First-principles data

r²SCAN+rVV10 gives SnS$_{2}$ [#164] (1T, tensile strain along [0001] with all other stresses allowed to relax) a separation of the tin–sulfur neighbours most extended by the load at 0% applied tensile strain of 2.572 Å, a separation of the tin–sulfur neighbours most extended by the load at 1% applied tensile strain of 2.572 Å, a separation of the tin–sulfur neighbours most extended by the load at 2.5% applied tensile strain of 2.572 Å, a separation of the tin–sulfur neighbours most extended by the load at 5% applied tensile strain of 2.573 Å, a separation of the tin–sulfur neighbours most extended by the load at 7.5% applied tensile strain of 2.572 Å and a separation of the tin–sulfur neighbours most extended by the load at 8.8% applied tensile strain of 2.573 Å.